Calculated properties

mBEEF predicts that the rhombohedral RhKSe2(11-20) surface (R3m) (slab thickness = 5.7 Å) has a computed band gap of 0.18 eV.

HISS gives monoclinic Bi2Ba5O2 (C2/m) a computed smallest direct gap of 1.599 eV.

r2SCAN+rVV10 gives a Bi-for-Se substitution (Bi_Se) (site 1 of 3) in tetragonal Cd3Mg2Se5 (I-4m2) (site fraction 1/25) (remark: doubtful: it includes the strain energy of another functional's geometry) a substitution energy of 3.02 eV.

DFT-PBEsol gives the tetragonal Al8In(100) surface (I4/mmm) (slab thickness = 4.4 Å) a mean distance to the nearest neighbour of 2.779 Å, a distance between the film's outermost nuclei of 2.874 Å and a shortest distance between two atoms of 2.748 Å.

SOGGA11 predicts that a neutral In monovacancy (V_In) (site 6 of 6) in triclinic In2NAs (P1) (24 atoms per supercell) (remark: doubtful: the moment doesn't fit the electron count, so bands are partly filled on this k-mesh) has a computed gap between filled and empty levels of 0.000 eV.

DFT-r2SCAN predicts that RbLiCdTe2 (I-4m2) has an elastic constant C33 of 33.22 GPa, an elastic constant C44 of 6.81 GPa, a Poisson's ratio (Hill average) of 0.279, a longitudinal speed of sound in a polycrystal of 2.689 km/s, a transverse speed of sound in a polycrystal of 1.488 km/s and an elastic Debye temperature of 154.4 K.

rev-vdW-DF2 gives Cl substituting for O (next to 2 Zr) in Ba3Zr2TaO9 (P-3m1) (1 in 18) (remark: doubtful: it includes the strain energy of another functional's geometry) a substitution energy of 4.25 eV.

DFT-HSE06 predicts that tetragonal Cu4Pt5Mo (P4/mmm) (remark: doubtful: it includes the strain energy of another functional's geometry) has a formation energy of -0.23 eV/atom.